formula & functional & remark & result \\
\hline
interface of MgTe with ZnₓCd₁₋ₓTe (x = 0.5) on CdTe(001) & HSE06 + spin-orbit coupling & - & ΔE_c (Zn₀.₅Cd₀.₅Te relative to MgTe) -0.807 eV; ΔE_v (MgTe relative to Zn₀.₅Cd₀.₅Te) -0.790 eV; calculated E_g(MgTe) 2.935 eV; calculated E_g(Zn₀.₅Cd₀.₅Te) 1.338 eV \\
PdSi/Si (110) interface, with Au segregated at the interface & r2SCAN with HSE06 band edges & this method failed its lab check & n-type barrier height 0.65 eV; p-type barrier height 0.47 eV \\